[r2SCAN with HSE06's shift] melt-quenched amorphous GeTeSe (atomic ratio Ge:Te:Se = 42:38:20) (remark: a learned potential made the glass; this method failed a lab check: Tauc gap, between like materials): calculated Tauc gap = 0.606 eV
[r2SCAN+rVV10] melt-quenched amorphous Si–Ca–O–N (36.2 at.% Si, 5.4 at.% Ca, 19.9 at.% O and 38.6 at.% N) (remark: a learned potential made the glass): density = 2.815 g/cm³, Young's modulus = 163 GPa, mean coordination of the cations = 4.28, mean bond length = 1.857 Å, formation energy = -1.71 eV/atom